Calculated properties

single In adatom at a close-packed step of fcc Co(100) | r2SCAN+rVV10 (remark: this method missed its lab check on barriers) | migration barrier along the step bottom, by hopping 0.170 eV
isolated In adatom at the A step of stepped Hf(0001) (square microfacet) | RPBE (remark: the same calculation in r2SCAN+rVV10 missed its lab check on barriers; the program warned about an electronic state; the slab's magnetism may be an artefact) | migration barrier along the step bottom, by hopping 0.337 eV | E_a for step descent by hopping (initial state at the upper step edge) 0.701 eV | step-edge (Ehrlich–Schwoebel) barrier for interlayer hopping, descent saddle minus terrace saddle 0.640 eV
Ir/V(110), single adatom at a close-packed step | r2SCAN+rVV10 (remark: this method missed its lab check on barriers; the program warned about an electronic state) | migration barrier along the step bottom, by hopping 0.534 eV
single tungsten adatom at the B-type step edge, with its triangular microfacet, on aluminum (111) | PBEsol (remark: the same calculation in r2SCAN+rVV10 missed its lab check on barriers; the adatom is metastable, as it's lower once it enters or rearranges the surface; it may sink or react before it hops; the adatom is partly embedded, or the surface buckles under it) | migration barrier along the step bottom, by hopping 0.346 eV
a single W adatom at a close-packed step of Ta(110) | r2SCAN+rVV10 (remark: this method missed its lab check on barriers; the slab's magnetism may be an artefact) | migration barrier along the step bottom, by hopping 0.694 eV | step-edge (Ehrlich–Schwoebel) barrier for interlayer hopping, descent saddle minus terrace saddle 1.566 eV | excess energy of the exchange-descent transition state over the terrace-diffusion transition state -0.662 eV
a single Mg adatom at an A step (with a square microfacet) of Ru(0001) | r2SCAN+rVV10 (remark: this method missed its lab check on barriers; the slab's magnetism may be an artefact) | migration barrier along the step bottom, by hopping 0.295 eV | step-edge (Ehrlich–Schwoebel) barrier for interlayer hopping, descent saddle minus terrace saddle 0.509 eV